compound & symmetry & case & functional & remark & result \\
\hline
ZrC & Fm$\bar{3}$m, no. 225 & W$_{\mathrm{i}}$ defect & optB86b-vdW on r²SCAN geometries & not checked against measurements & heat of solution of W from bulk tungsten 8.85 eV \\
Mo(110) with no preadsorbed species & - & band of the Si-C stretch of CH3 bonded to Si (one mode per cell) at the reacting site after the step SiMe3(NMe2) → SiMe3* + NMe2*, computational cell 1.1 nm² in area & r²SCAN+rVV10 & the product may have lower forms & average bond length for the stretching mode 1.899 angstrom; longitudinal interatomic force constant (Cartesian IFC) of the bond 11.9 eV/Å² \\
amorphous In-Ga-Zn oxide (In:Ga:Zn = 2:3:1) & - & Zn atom (neighbours O at 1.90, 1.92, 2.01 and 2.08 Å; nearest metal Ga at 3.01 Å; 2.35 Å from the defect) at an O vacancy (charge +2; the missing O was bonded to 2 In, 1 Ga and 1 Zn; nearest metals In at 2.3 Å, Zn at 2.3 Å, In at 2.9 Å, Ga at 2.9 Å and Ga at 3.4 Å) & r²SCAN ΔSCF & not checked against measurements; a learned potential made the glass; without the cell's charged background, about 0.2 eV higher per unit of positive charge & Zn 2p core-level shift (CLS) from the mean Zn binding energy in the pristine film 0.01 eV \\
reaction Rh(acac)(cod)* → Rh(cyclo[CH2CH2CHCHCH2CHCHCH])(acac)* + H* on Rh(211) precovered with 7.9 O per nm² & - & 1.78 nm² cell, acac: acetylacetonate, cod: 1,5-cyclooctadiene & r²SCAN+rVV10//rev-vdW-DF2 & the same calculation in rev-vdW-DF2 missed its lab check on clean surfaces' barriers; the barrier may be too high, as the path starts above the reactants' lowest state; the surface itself rearranges; the clean surface was searched harder than the layer; the slab's lower magnetic state isn't used; it binds differently on the clean surface & E$_{TS}$(covered) − E$_{TS}$(clean), both relative to the gas phase 2.97 eV \\
(0001)-oriented β-Si$_3$N$_4$ with 6.0 NH$_2$ and 6.0 NH surface species per nm² & - & band of the symmetric Mo-Cl stretch of Cl bonded to Mo (one mode per cell) at the reacting site before the step N-MoCl4* + NH3 → N-MoCl3(NH2)* + HCl (earlier: MoCl5 binds at N-H and loses Cl as HCl; one surface proton had also moved), computational cell 1.5 nm² in area & DFT-PBEsol & not checked against measurements; less sure, as it couples to atoms that were held & infrared intensity per cell for polarization perpendicular to the surface 13 km/mol \\
monoclinic (P21/c) Hf0.75Zr0.25O2 with La on 6.25% of the cation sites and compensating vacancies on 1.56% of the O sites & - & stress-free, one quasi-random Hf23Zr7La2O63 cell & DFT-r2SCAN & not checked against measurements & energy above the polar orthorhombic phase (Pca2_1) -28.9 meV per formula unit \\
BN & F$\bar{4}$3m, no. 216 & Fe$_{\mathrm{B}}$ defect, net spin moment: 4 μB for charge +1, 5 μB for charge 0, metastable defect configuration for charge +1 & DD-r²SCAN & a lower electronic state was found & ΔQ (+1/0) 0.50 amu^½ Å; maximum displacement of any atom between the q = +1 and q = 0 geometries 0.05 angstrom \\
AlN & - & (Si$_{\mathrm{Al}}$–Va$_{\mathrm{N}}$) defect complex, total magnetic moment 0 μB for q = +2 and 1 μB for q = +1 & HISS & the pair isn't bound at some charges; such values missed their lab check & PL FWHM (0 K, electron capture, initial charge +2) 0.54 eV; FWHM at 0 K of the luminescence from hole capture by a centre of charge +1 0.53 eV \\
amorphous 1:1:4 indium-gallium-zinc oxide & - & O atom (bonded to 1 In, 1 Ga and 2 Zn; 3.71 Å from the defect) at an O vacancy with one H 3.0 Å away (charge -1; as H on metal; the missing O was bonded to 1 In and 2 Zn; the metals nearest to the vacant site are In at 1.5 Å, Zn at 1.7 Å, Zn at 2.6 Å, Ga at 3.1 Å and Zn at 3.1 Å) & DFT-r2SCAN & not checked against measurements; a learned potential made the glass; metals trap two of the electrons, and in HSE06 such forms are almost never as stable as charge +1; without the cell's charged background, about 0.2 eV higher per unit of positive charge; with the core hole its sign may differ & initial-state O 1s binding energy relative to the average for oxygen in the defect-free film -0.17 eV; defect-induced initial-state shift in the O 1s binding energy of the same atom 0.01 eV \\
amorphous InGaZnO$_4$ surface with 6.9 OH groups per nm² & - & band of the O-H stretch of hydrogen-bonded OH bonded to Ga and In (the higher in wavenumber of 2 such; one mode per cell) at the reacting site before the step O-H* + O-WF5* → (O)2WF4* + HF (earlier: WF6 binds at O-H and loses F as HF), computational cell 1.2 nm² in area & r²SCAN+rVV10 & such values missed their lab check in r2SCAN+rVV10; one small patch, and a learned potential made the glass & band position (harmonic approximation) 3639 cm⁻¹; harmonic frequency of the deuterated isotopologue (D replacing H) 2650 cm⁻¹ \\
In-Zn-O in the amorphous phase (In:Zn at. ratio 5:1) & - & O atom (bonded to 3 In and 1 Zn; 3.77 Å from the defect) at an O vacancy (charge +2; the missing O was bonded to 1 In and 2 Zn; nearest metals Zn at 2.0 Å, Zn at 2.1 Å, In at 2.3 Å, Zn at 3.2 Å and In at 3.6 Å) & DFT-r2SCAN & such values missed their lab check; a learned potential made the glass & ¹⁷O NMR quadrupolar coupling parameter C_Q -1.01 MHz; asymmetry parameter η of the electric field gradient tensor 0.29 \\
ordered ZnSe$_{0.25}$S$_{0.75}$ & P$\bar{4}$3m, no. 215 & Gd$_{\mathrm{Zn}}$ defect, ordered alloy, chemical potentials referenced to the elemental phases & rev-vdW-DF2 with HSE06 band edges & the guest's 4f shell is frozen; not checked against measurements & defect formation energy at mid-gap -1.43 eV; favored charge state for the Fermi level at the gap center 1 e \\
4H-SiC & - & (P$_{\mathrm{Si}}$–Va$_{\mathrm{Si}}$) defect complex, Si h site and Si k site, spin polarization 3 μB at q=0, 2 μB at q=-1, metastable atomic arrangement at q=0 & HISS & from an extrapolated curve; such barriers missed their lab check, and real ones can be far lower & classical hole capture barrier at charge -1 from the configuration coordinate diagram 2.11 eV \\
otherwise clean GaN(10-10) & - & reaction CH3* + H* → CH4(g) (recombinative desorption) at two bonded surface atoms (B-CH3 and N-H), 1.32 nm² cell & RPBE//r²SCAN+rVV10 & not checked against measurements & reaction energy with products at infinite separation -0.13 eV; ΔE$_r$ to the adsorbed product state, prior to desorption 0.01 eV; desorption energy of the gaseous product -0.14 eV \\
oxygen monovacancy in the near-interface region of HfO$_2$/SiO$_2$ on (001) Si$_{0.75}$Ge$_{0.25}$ under Si-matched in-plane strain & - & 0.3 Å into the Si0.75Ge0.25 from interface 1, the upper (001) face of Si0.75Ge0.25 against SiO2, total charge 0, reaction: Si-Si + H2O → Si-OH + H-Si & HISS & one path at one site in one model; the molecule starts bonded to another atom; not checked against measurements & forward activation energy 3.52 eV; reaction energy (negative = exothermic) 1.61 eV \\
In-Zn-O in the amorphous phase (In:Zn at. ratio 1:1) & - & Zn atom (bonded to 4 O; 3.51 Å from the defect) at an O vacancy holding one H (charge +1; as H on metal; the missing O was bonded to 1 In and 2 Zn; nearest metals Zn at 1.8 Å, In at 2.1 Å, Zn at 2.4 Å, Zn at 3.4 Å and Zn at 3.5 Å) & DFT-r2SCAN & not checked against measurements; a learned potential made the glass; the structure isn't a minimum in HSE06; without the cell's charged background, about 0.2 eV higher per unit of positive charge; with the core hole its sign may differ & initial-state Zn 1s binding energy relative to the average for zinc in the defect-free film 0.41 eV; defect-induced initial-state shift in the Zn 1s binding energy of the same atom 0.09 eV \\
amorphous Ga-Zn oxide (Ga:Zn = 1:1) & - & O atom (neighbours Ga at 1.88 Å (which has 5 O), Ga at 1.89 Å (4 O), Zn at 1.95 Å (5 O), Zn at 2.47 Å (5 O)), defect-free, quenched sample 7 & DFT-r2SCAN & not checked against measurements; a learned potential made the glass & initial-state O 1s binding energy relative to the average for oxygen in the defect-free film -0.38 eV \\
third transition state in the aqueous cleavage of the Si-O bond of Si-OH at a corner of the cube Si8O12, whose other corners bear H (a cluster model of SiO2) by HF2⁻ & - & 3 further explicit waters, etchant at 1 mol/L, associative path; at this point: Si-O breaks & B3LYP-D4/C-PCM & - & Si–O distance to the leaving group 2.312 angstrom; imaginary frequency magnitude 154 cm⁻¹ \\
gas-phase dissociative ionization e⁻ + Pt(CO)3(SMe2) → Pt(CO)3 + Me2S⁺ + 2 e⁻ & - & - & PBE0-D3(BJ)//ωB97X-D3(BJ) & not checked against measurements & thermochemical threshold at 0 K 8.99 eV \\
Al$_2$O$_3$(0001) (α phase, clean surface) & - & P atom (bonded to 3 Cl, and to Al of the surface) of intact adsorbed PCl3, adsorbed at an areal density of 0.73/nm² & r²SCAN ΔSCF on r²SCAN+rVV10 geometries & not checked against measurements; at best metastable, as a reacted form is lower & ΔBE_initial(P 2p3/2) vs. P bonded to 3 Cl in PCl$_3$(g) 0.97 eV \\
baddeleyite-type HfO$_2$ & - & (Lu$_{\mathrm{Hf}}$–Va$_{\mathrm{O}}$) defect complex, charge 0, spin 1/2, on the O site with 3 Hf at a mean 2.08 Å, about C1 symmetry, nucleus: Hf with 6 O at 2.04 to 2.23 Å, 3.44 Å from the atom with the most spin & DD-PBE0 on HSE06 geometries & hardly checked against measurements for such a metal; the orbital term is left out, and may be large; the isotropic part lacks core polarization & ¹⁷⁷Hf Fermi contact hyperfine interaction 82.3 MHz; dipolar ¹⁷⁷Hf hyperfine coupling constant T (A∥ = a$_{iso}$ + 2T) 10.2 MHz \\
amorphous Ga2O3 & - & Ga atom (bonded to 5 O and 1 H; to 5 O without the defect; 1.90 Å from the defect) at interstitial H (charge -1; as H on metal; nearest metals Ga at 1.6 Å, Ga at 1.9 Å, Ga at 2.9 Å, Ga at 3.0 Å and Ga at 3.4 Å) & HSE06 on r²SCAN geometries & such values missed their lab check; a learned potential made the glass; usually not the lowest form at this charge; includes a lasting rearrangement of the glass & ⁷¹Ga C_Q -20.8 MHz \\
In-Ga-O in the amorphous phase (In:Ga at. ratio 3:1) & - & O atom (of those within 4 Å) whose 1s level changes most at interstitial H (charge -1) & HSE06 ΔSCF on r²SCAN geometries & not checked against measurements; a learned potential made the glass; without the cell's charged background, about 0.2 eV higher per unit of positive charge; some sites may ionize in a larger cell; some sites aren't minima in HSE06; some sites include a lasting rearrangement of the glass; most sites probably have a lower form & mean shift in O 1s core-electron binding energy (ΔCEBE) across the 8 sites whose first coordination shell is 4 In, measured from the O average in the defect-free film -0.62 eV; average O 1s BE shift for the 3 sites with 1 In and 2 Ga nearest neighbors (vs. the O mean in the defect-free film) 0.20 eV \\
oxygen vacancy (V_O) close to the interface between amorphous La$_2$O$_3$ and amorphous HfO$_2$ & - & distance to interface 1 = 4.9 Å, in a-La$_2$O$_3$, La coordination number 4 & TASK & one site in one model; shallow levels aren't counted; the defect moves or rebonds away from this site; a lower structure may be missing & stable charge state at the a-La$_2$O$_3$ VBM 2 e; stable charge state at the CBM of amorphous La$_2$O$_3$ -2 e \\